DFT results

Formula  System  Functional  Remark  Result
ZrO2 in the polar orthorhombic Pca2_1 structure with V replacing 12.5% of the cations and 3.12% of the cation sites left empty for charge compensation  zero stress, one Zr27V4O64 SQS supercell, coherent switching, oxygen moving across the cation planes, Pbcm pathway  DFT-PBEsol  not checked against measurements  switching barrier 130.0 meV per formula unit; energy of the reversed state relative to the start, with the dopants left in place 7.9 meV per formula unit; spontaneous polarization (half the charge switched along c) 79.6 μC/cm²
ZrO2:Sc (Pca2₁, 6.25% cation-site substitution, 1.56% of O sites vacant for charge balance)  (111) thin film, in-plane biaxial strain +3%, one Zr30Sc2O63 quasirandom supercell, homogeneous ferroelectric switching along the Pbcm path in which O²⁻ penetrates the cation planes  DFT-PBEsol  not checked against measurements; the polar phase is strongly distorted  switching barrier 157.7 meV per formula unit; energy of the reversed state relative to the start, with the dopants left in place -5.0 meV per formula unit; spontaneous polarization (half the charge switched along c) 75.4 μC/cm²
polar orthorhombic HfO2 (space group 29) with a cation-site Ce fraction of 25%  σ = 0, one Hf24Ce8O64 SQS supercell, coherent polarization reversal with polar/spacer layer exchange  r²SCAN+rVV10  not checked against measurements  switching barrier 32.9 meV per formula unit; energy of the reversed state relative to the start, with the dopants left in place 14.3 meV per formula unit; spontaneous polarization (half the charge switched along c) 42.5 μC/cm²
polar orthorhombic ZrO2 (space group 29) with a cation-site Ti fraction of 6.25%  (111) film, 0% biaxial strain, Zr30Ti2O64 SQS cell, homogeneous polarization switching via the tetragonal phase  HSE06 on r²SCAN+rVV10 geometries  not checked against measurements  switching barrier 34.4 meV per formula unit
La,Sc-codoped polar orthorhombic (Pca2_1) Hf0.5Zr0.5O2 with La on 3.12% and Sc on 3.12% of the cation sites and compensating vacancies on 1.56% of the O sites  σ = 0, one Hf15Zr15LaScO63 SQS supercell, coherent polarization reversal with polar/spacer layer exchange  DFT-PBEsol  not checked against measurements; another path to the same state is lower  switching barrier 93.3 meV per formula unit
wurtzite GaN in which Be replaces 12.5% of the cations and 4.17% of the N sites are left vacant for charge compensation  unstressed, one Ga42Be6N46 SQS, +P to −P along the lowest unconstrained path located, 48 f.u. switched  HSE06 on r²SCAN+rVV10 geometries  not checked against measurements  switching barrier 91.1 meV per formula unit
wurtzite GaN with B on 8.33% of the cation sites  (0001) film at +2% biaxial strain, one quasi-random Ga44B4N48 cell, lowest unconstrained path found for polarization reversal in 48 formula units  DFT-r2SCAN  not checked against measurements  switching barrier 100.8 meV per formula unit
HfO2:Mg (Pca2₁, 3.12% cation-site substitution, 1.56% of O sites vacant for charge balance)  (111) thin film, in-plane biaxial strain -1%, one Hf31MgO63 quasirandom supercell, homogeneous ferroelectric switching along the Pbcm path in which O²⁻ penetrates the cation planes  DFT-PBEsol  not checked against measurements  switching barrier 157.5 meV per formula unit; energy of the reversed state relative to the start, with the dopants left in place 0.4 meV per formula unit; spontaneous polarization (half the charge switched along c) 65.7 μC/cm²
Hf0.5Zr0.5O2:B (Pca2₁, 12.5% cation-site substitution, 3.12% of O sites vacant for charge balance)  unstressed, one Hf14Zr14B4O62 SQS, +P to −P along the lowest unconstrained path located, 32 f.u. switched  DFT (LDA)  not checked against measurements  switching barrier 62.5 meV per formula unit
Hf0.5Zr0.5O2 in space group Pca2₁ (No. 29)  biaxially strained (+3%) (111) film, single Hf16Zr16O64 SQS, coherent polarization reversal by exchange of the polar and nonpolar spacer layers  DFT-PBEsol  not checked against measurements; another path to the same state is lower  switching barrier 53.7 meV per formula unit
ZrO2:Mg (Pca2₁, 3.12% cation-site substitution, 1.56% of O sites vacant for charge balance)  (001) film biaxially strained by -2%, one Zr31MgO63 SQS, P reversal in 32 f.u., lowest path found, path unconstrained  HSE06 on r²SCAN+rVV10 geometries  not checked against measurements; the path passes a structure below both polar states  switching barrier 30.3 meV per formula unit
polar orthorhombic HfO2 (space group 29) with a cation-site Ce fraction of 3.12%  unstressed, one Hf31CeO64 SQS, +P to −P along the lowest unconstrained path located, 32 f.u. switched  r²SCAN+rVV10  not checked against measurements  switching barrier 61.5 meV per formula unit
wurtzite GaN with Mg on 33.3% of the cation sites and Nb on 16.7% of the cation sites  stress-free, one quasi-random Ga24Mg16Nb8N48 cell, lowest unconstrained path found for polarization reversal in 48 formula units  r²SCAN+rVV10  not checked against measurements  switching barrier 58.0 meV per formula unit
wurtzite Al0.67Sc0.33N with Ga on 16.7% of the cation sites  (0001) film at -2% biaxial strain, one quasi-random Al24Sc16Ga8N48 cell, uniform polarization reversal through the layered hexagonal structure  DFT-PBEsol  not checked against measurements  switching barrier 371.9 meV per formula unit; energy of the reversed state relative to the start, with the dopants left in place 1.3 meV per formula unit
polar orthorhombic (Pca21) HfO2 with Pb on 3.12% of the cation sites and compensating vacancies on 1.56% of the O sites  stress-free, one quasi-random Hf31PbO63 cell, uniform polarization reversal with oxygen crossing the cation planes, through Pbcm  HSE06 on r²SCAN+rVV10 geometries  not checked against measurements  switching barrier 188.8 meV per formula unit
ZrO2:Lu (Pca2₁, 6.25% cation-site substitution, 1.56% of O sites vacant for charge balance)  zero stress, one Zr30Lu2O63 SQS supercell, coherent switching, oxygen moving across the cation planes, Pbcm pathway  HSE06 on r²SCAN+rVV10 geometries  not checked against measurements  switching barrier 168.3 meV per formula unit
polar orthorhombic (Pca21) ZrO2 with Ga on 12.5% of the cation sites and compensating vacancies on 3.12% of the O sites  stress-free, one quasi-random Zr28Ga4O62 cell, uniform polarization reversal with oxygen crossing the cation planes, through Pbcm  DFT (LDA)  not checked against measurements; the polar phase is strongly distorted; includes an atom's hop to another site  switching barrier 134.9 meV per formula unit; energy of the reversed state relative to the start, with the dopants left in place 22.7 meV per formula unit; spontaneous polarization (half the charge switched along c) 78.8 μC/cm²
Al,Ce-codoped polar orthorhombic (Pca2_1) Hf0.5Zr0.5O2 with Al on 12.5% and Ce on 6.25% of the cation sites and compensating vacancies on 3.12% of the O sites  unstressed, one Hf13Zr13Al4Ce2O62 SQS, +P to −P along the lowest unconstrained path located, 32 f.u. switched  DFT-r2SCAN  not checked against measurements  switching barrier 54.7 meV per formula unit
ZrO2:Pb (Pca2₁, 6.25% cation-site substitution, 3.12% of O sites vacant for charge balance)  unstressed, one Zr30Pb2O62 SQS, +P to −P along the lowest unconstrained path located, 32 f.u. switched  DFT (LDA)  not checked against measurements  switching barrier 25.8 meV per formula unit
polar orthorhombic (Pca21) ZrO2 with Ti on 18.8% of the cation sites  stress-free, one quasi-random Zr26Ti6O64 cell, uniform polarization reversal through the tetragonal structure  DFT (LDA)  not checked against measurements  switching barrier 35.0 meV per formula unit; energy of the reversed state relative to the start, with the dopants left in place -1.3 meV per formula unit; spontaneous polarization (half the charge switched along c) 57.7 μC/cm²
wurtzite GaN with 16.7% Gd on the cation sublattice  (0001) film biaxially strained by +2%, one Ga40Gd8N48 SQS, P reversal in 48 f.u., lowest path found, path unconstrained  DFT (LDA)  not checked against measurements  switching barrier 81.3 meV per formula unit
polar orthorhombic (Pca21) HfO2 with Sr on 6.25% of the cation sites and compensating vacancies on 3.12% of the O sites, with the dopants filling adjacent cation planes in turn, normal to the polar phase's b axis  stress-free, Hf30Sr2O62 cell, lowest unconstrained path found for polarization reversal in 32 formula units  r²SCAN+rVV10  not checked against measurements; may be too low  switching barrier 48.0 meV per formula unit
ZrO2:Si (polar orthorhombic, Pca2_1) with Si on 6.25% of cation sites and 1.56% of O sites vacant, the vacancies uncompensated  zero stress, one Zr30Si2O63 SQS supercell, coherent switching, oxygen moving across the cation planes, Pbcm pathway  DFT (LDA)  not checked against measurements  switching barrier 143.1 meV per formula unit; energy of the reversed state relative to the start, with the dopants left in place 20.0 meV per formula unit; spontaneous polarization (half the charge switched along c) 75.4 μC/cm²
Pca2₁ ZrO2 with Al on 6.25% and Ta on 6.25% of the cation sites  unstressed, one Zr28Al2Ta2O64 SQS, +P to −P along the lowest unconstrained path located, 32 f.u. switched  DFT-r2SCAN  not checked against measurements; the saddle is unconfirmed  switching barrier 6.8 meV per formula unit